DFT results

| compound | space group | theory | SOC-included HSE06 gap of the input bands [eV] |
|---|---|---|---|
| trigonal CdSe | P3221 | r2SCAN's bands fitted to HSE06's (with spin-orbit coupling) | 1.28 |